First-principles data

With r2SCAN on HSE06 geometries, we obtain for the molybdenum interstitial (Mo_i) in alpha-alumina (space group No. 167) (charge +1, spin 1/2, about Ci symmetry, nucleus: O with 4 Al at 1.87 to 2.17 Å and 1 Mo at 2.12 Å, 2.12 Å from the atom with the most spin, mean of 2 alike) (remark: in a test radical the isotropic part was over 25% off the all-electron value) a ¹⁷O hyperfine coupling (Axx + Ayy + Azz)/3 of -4.68 MHz and an electron–nuclear dipolar coupling constant T for ¹⁷O (A∥ = A_iso + 2T) of -5.54 MHz.
With DFT (r2SCAN), we obtain for interstitial P in zinc-blende GeSi (space group F-43m) (ordered model, charge -1) a minimum phosphorus–silicon separation r_min of 2.15 Å, a spring constant for stretching between phosphorus and the closest silicon atom of 12.4 eV/Å², a minimum phosphorus–germanium separation r_min of 2.28 Å, a spring constant for stretching between phosphorus and the closest germanium atom of 9.4 eV/Å², a distance between P and its 2nd closest neighboring Si atom of 2.39 Å and a bond-stretching force constant between phosphorus and its 2nd closest silicon atom of 2.6 eV/Å².
Calculations on O interstitial in amorphous In-Ga-O (In:Ga = 1:1) (site that relaxes to a peroxide ion in charge state 0, with one O bonded to Ga at 1.94 Å and In at 2.27 Å and the second O to two Ga at 1.89 and 2.07 Å, EF = E_CBM, μ referenced to ½O2) with HISS (remark: a learned potential made the glass; not checked against measurements, and a related check on crystals missed; a single hole may be bound too weakly; one site in one model) yield an E^f (q = -1) of 0.14 eV.
With rev-vdW-DF2, we obtain for an ordered monolayer of the carboxylic acid C19H38O2 (R-COOH → RCOO* + ½ H2, R = octadecyl) on clean β-Mo2N (001) surface (remark: this kind of calculation missed its lab check; r2SCAN+rVV10's magnetism here may be an artefact) an optimal packing density in terms of energy per molecule, comparing 3.69 and 5.54 of 5.54 molecules/nm².
Calculations on S on O's site next to S on O's site in monoclinic HfO2 (space group P21/c) (charge -1, spin 1/2, on the O site with 3 Hf at a mean 2.08 Å and the O site with 3 Hf at a mean 2.08 Å, about C1 symmetry, nucleus: O with 3 Hf at 2.00 to 2.13 Å, 3.28 Å from the atom with the most spin) with hybrid DFT (HSE06) yield a ¹⁷O hyperfine coupling (Axx + Ayy + Azz)/3 of -11.9 MHz, an electron–nuclear dipolar coupling constant T for ¹⁷O (A∥ = A_iso + 2T) of -4.79 MHz, a nuclear quadrupole coupling constant of ¹⁷O of 1.14 MHz, an EFG asymmetry (Vxx − Vyy)/Vzz of 0.71, a net unpaired spin inside the atomic Voronoi polyhedron of 0.071 electrons and a l = 0 projected spin population in the atom's PAW sphere of 0.001 electrons.
With DFT (r2SCAN), we obtain for a Ga atom (bonded to 4 O; 3.97 Å from the defect) at interstitial H (charge -1; as a hydroxyl; nearest metals Zn at 2.5 Å, Zn at 2.6 Å, Zn at 2.7 Å, Zn at 2.8 Å and Zn at 2.9 Å) in amorphous Ga-Zn oxide (Ga:Zn = 1:5) (remark: not checked against measurements; a learned potential made the glass; metals trap two of the electrons, and in HSE06 such forms are almost never as stable as charge +1; includes a lasting rearrangement of the glass; without the cell's charged background, about 0.2 eV higher per unit of positive charge; with the core hole its sign may differ) an initial-state Ga 1s core-level shift (CLS) from the mean Ga binding energy in the defect-free film of -0.16 eV and a defect-induced initial-state shift in the Ga 1s binding energy of the same atom of -0.08 eV.
With r2SCAN+rVV10, we obtain for the reaction Si-H + HBr → Si-Br + H2 of one molecule with one Si-H bond in hydrogenated a-SiC containing 42 atom % H (Si40C44H60 supercell) (one site selected as typical, initial bond length 1.48 Å, attacked Si linked to 1 H and 3 C, leaving-group H to 1 Si) (remark: this method missed its lab check on reaction energies; the glass is a bond-switching model) an overall reaction energy from the separated molecule and glass to the reacted glass and gaseous by-product (negative if exothermic) of -0.37 eV.
With hybrid DFT (HSE06), we obtain for oxygen vacancy in 1:2:4 amorphous Al-Sn-Zn oxide (Al:Sn:Zn cation ratio) (O coordination 2 Sn + 1 Zn, mean of 3 sites) (remark: a learned potential made the glass; not checked against measurements; the RPA puts such levels lower in energy) a (2+/0) charge transition level below the CBM of 0.46 eV, a (+2/0) charge transition level below the conduction band minimum, after any downhill hop in each charge state of 0.21 eV and a +2/0 charge transition level below the conduction-band edge, without any site change between charge states of 0.69 eV.
With r2SCAN + harmonic transition-state theory, we obtain for boron interstitial migration in trigonal tantalum hemicarbide (space group No. 164) (along the fastest diffusion direction, in the (001) plane) (remark: not checked against measurements; one saddle of the network is mostly a move of host atoms, with an assumed prefactor; a lower path may have been missed) a log₁₀ D (D in m²/s) at 100 °C of -55.9, a log₁₀ D (D in m²/s) at 400 °C of -33.6, a log₁₀ D (D in m²/s) at 800 °C of -23.3, an activation energy for diffusion from the Arrhenius slope at 400 °C of 3.71 eV and a log₁₀ of the diffusivity prefactor in m²/s at 400 °C of -5.9.
Calculations on a surface Ta atom (bonded to 10 Ta, and to O of the adsorbate; 0.1 Å above the adsorbate-free surface's top heavy atom; one of 7 alike) beside reacted RuO4 (split into ORu (on Ta) and 3 × O (on Ta)) on clean (110) surface of tantalum (coverage = 0.81/nm2) with r2SCAN+rVV10 (remark: other products may be lower) yield a d_min(Ta–Ta) of 2.73 Å, a Ta-Ta bond length (max) of 3.45 Å and a Ta–O bond length to the adsorbate of 2.01 Å.
With DFT (r2SCAN), we obtain for a Zn atom (bonded to 5 O; to 4 O without the defect; 3.35 Å from the defect) at an O vacancy holding two H (charge 0; as two H on metals; the missing O was bonded to 2 Ga and 2 Zn; nearest metals Zn at 1.9 Å, Ga at 2.0 Å, Ga at 2.1 Å, Zn at 2.4 Å and Zn at 3.4 Å) in non-crystalline In–Ga–Zn oxide with [In]:[Ga]:[Zn] = 1:3:2 (remark: not checked against measurements; a learned potential made the glass; with the core hole its sign may differ) an initial-state Zn 1s core-level shift (CLS) from the mean Zn binding energy in the defect-free film of -0.22 eV and a defect-induced initial-state shift in the Zn 1s binding energy of the same atom of -0.04 eV.
With rev-vdW-DF2, we obtain for one nickel atom incorporated substitutionally on the titanium sublattice 1.0 Å beneath the C49-TiSi2(021) surface terminated by silicon (a < c < b setting) (remark: the real surface would probably be partly covered by its own adatoms) a z(Ni) − z(top atoms of clean surface) of -1.44 Å, a deviation of the nickel atom from the regular lattice position of 0.49 Å, a Ni–Si NN distance of 2.27 Å, a Bader charge on Ni of -0.43 e and a greatest distance moved by a host atom of 0.59 Å.
With r2SCAN+rVV10, we obtain for the clean In0.5Ga0.5As(110) surface after uptake of 2.7 Cl atoms/nm² (1.46 nm² surface cell) (remark: a rebuilt layer, which a real surface needn't reach; from a provisional projection; the alloy is an ordered stand-in) an avg. ICOHP(In–As) before modification (intact back bonds, lifted surface In bound to 2 added Cl) of -4.79 eV and an ICOHP_avg of retained In–As back bonds following the modification step (lifted surface In coordinated by 2 introduced Cl) of -4.29 eV.
With PBEsol on r2SCAN geometries, we obtain for a rhenium-on-silicon substitution (ReSi) in hexagonal niobium disilicide (space group No. 180) (remark: not checked against measurements) a solution energy of Re relative to bulk Re and bulk Si of 2.69 eV.
With rev-vdW-DF2, we obtain for the band of the Si-H stretch of SiH bonded to B and two Si (one mode per cell) at the reacting site after the step BH3(g) + H* → BH2* + H2(g) (at a surface Si atom) on H-terminated Si(001)-(2×1) (cell area 2.4 nm²) (remark: not checked against measurements; other bonds also changed, which the equation doesn't show; the product may have lower forms) an absolute IR intensity A per cell (E-field perpendicular to the surface) of 8.6 km/mol.
With rev-vdW-DF2, we obtain for the band of the symmetric C-H stretch of CH3 bonded to C (one mode per cell) at the reacting site before the step O-H* + O-Ru(EtCp)* → (O)2Ru* + EtCpH (earlier: Ru(EtCp)(dmpd) binds at O-H and loses dmpd as Hdmpd; dmpd = 2,4-dimethylpentadienyl) on a-SiO2 (4.1 OH/nm²) (cell area 1.5 nm²) (remark: one small patch, and a learned potential made the glass) a d_avg of the bonds involved in the stretching mode of 1.103 Å.
With r2SCAN ΔSCF on r2SCAN+rVV10 geometries, we obtain for a C atom (in C8H13Pt; bonded to 3 H and C) of the adsorbed product of the step Pt(MeCp)Me3 → Pt(MeCp)Me2* + Me* on clean (111) surface of copper (coverage = 1.14/nm2) (remark: not checked against measurements; the product may have lower forms) an initial-state part of the C 1s shift (relative to C bonded to 3 H and C in gaseous Pt(MeCp)Me3, after adding the adsorbate-free surface's work function) of 1.22 eV.
Calculations on Al on Y's site in cubic Y2O3 (space group Ia-3) (charge -1, spin 1/2, on the Y site with 6 O at a mean 2.28 Å, about C1 symmetry) with r2SCAN on HSE06 geometries yield a N↑ − N↓ summed over all Al atoms of 0.00 electrons, a N↑ − N↓ summed over all O atoms of 0.38 electrons and a N↑ − N↓ summed over all Y atoms of 0.61 electrons.
With optB88-vdW//rev-vdW-DF2, we obtain for the Ti(CH3)Cl3* → Ti(CH3)Cl2* + Cl* step on Al-terminated Al3Ti(110) at a CH3 precoverage of 7.1 nm⁻² (surface cell area 1.4 nm²) (remark: the same calculation in rev-vdW-DF2 missed its lab check on clean surfaces' barriers; an adsorbed state may be short-lived; the layer has a lower arrangement that the search missed; the surface itself rearranges; the layer rearranges into a higher form than its reference, and a lower one may exist; the search may have missed a lower arrangement of the layer; the layer is metastable; a lower path may have been missed; only an estimate, as no saddle converged) a forward activation barrier from the adsorbed reactant of 1.72 eV.
Calculations on a Si vacancy near the interface of HfO2/SiO2 on Si(110) (2.7 Å into the Si from interface 4, the lower (110) face of Si against SiO2, at a site bonded to 4 Si) with DFT (r2SCAN) (remark: one site in one model; a nearby site is lower; a lower state of another sort isn't counted; not converged with the cell's size; the same calculation in HSE06 missed its lab check) yield an ε(+1/0) − E_VBM, Si of 0.03 eV.
Calculations on MoO2F2(ads) on Zn-precovered Mo(110) with an Zn areal density of 14.3 × 10^14 cm⁻² (surface cell area 1.12 nm²) with optB88-vdW//rev-vdW-DF2 (remark: the same calculation in rev-vdW-DF2 missed its lab check on clean surfaces; it may split as it lands) yield a shift in adsorption energy vs. the clean surface (positive if weaker) of 2.84 eV.
Calculations on an ordered monolayer of the carboxylic acid C7H6O2 (R-COOH → RCOO* + ½ H2, R = phenyl) on bare Al(111) (3.63 molecules per nm², 1 per cell) with rev-vdW-DF2 (remark: not checked against measurements; a thicker slab binds a little more weakly) yield a ΔE_rxn per molecule (vs uncoated surface + gas, negative if favourable) of -2.08 eV and an areal reaction energy ΔE/A (uncoated surface and gas as reference, ΔE < 0 favorable) of -7.5 eV/nm².
Calculations on a C atom (in CH3; bonded to 3 H, and to 3 W of the surface) of the adsorbed product of the step NMe2* → NMe* + CH3* (earlier: NMe2 is adsorbed alone) on bare W(110) (coverage 0.88 per nm²) with r2SCAN ΔSCF on r2SCAN+rVV10 geometries (remark: not checked against measurements; the product may have lower forms) yield a core-level C 1s binding-energy shift (relative to C bonded to 3 H and N in gaseous HNMe2, after adding the adsorbate-free surface's work function) of -2.01 eV, an initial-state part of the C 1s shift (relative to C bonded to 3 H and N in gaseous HNMe2, after adding the adsorbate-free surface's work function) of 1.70 eV and a final-state (screening) part of the C 1s shift (relative to C bonded to 3 H and N in gaseous HNMe2, after adding the adsorbate-free surface's work function) of -3.71 eV.
Calculations on Ge-Si bond breaking by HF(aq) in SiGe modeled as a Ge(OH)F2-SiH3 cluster (with 3 extra explicit water molecules and 1 M etchant, via an associative route) with PBE0-D3(BJ)/SMD//B3LYP-D4 (remark: this method missed its lab check; the change with temperature is unreliable; ωB97M-V's barriers for Ge and SiGe are far above those from measured etch rates) yield a log10 of the per-bond transition state theory rate in s⁻¹ at 80 °C in 1 M etchant of -16.5.